crystal	symmetry	theory	phonon-limited resistivity along the most conductive direction at 300 K, including spin-orbit coupling [μΩ cm]	ratio of the largest to the smallest principal resistivity with spin-orbit coupling (SOC)	phonon-limited resistivity at 77 K from the Ziman formula, including spin-orbit coupling [μΩ cm]	phonon-limited temperature coefficient of resistivity α (300 K, SOC included) [% per K]	Drude scattering time τ at 300 K (with SOC) [fs]	plasma frequency (PBEsol+SOC) [eV]
ScZrOs2	Fm-3m	GGA-PBEsol	8.50	1.00	1.26	0.367	17.6	5.71